Calculated properties

According to r2SCAN+rVV10, a free-standing (112) film of 6 cation layers cut from tetragonal (P42/nmc) ZrO2 (indexed on a 3.6 × 3.6 × 5.2 Å cell, bare, held to its symmetry) (remark: not checked against measurements; keeps its phase only while its symmetry is held) has a surface stress f_xx (x along the 5.08 Å cell edge, tensile > 0) of -2.08 N/m, a surface stress f_⊥ (perpendicular to the 5.08 Å cell edge, positive for tension) of 4.82 N/m and a shear surface stress abs(f_12) (axis 1 along the 5.08 Å lattice vector) of 0.02 N/m.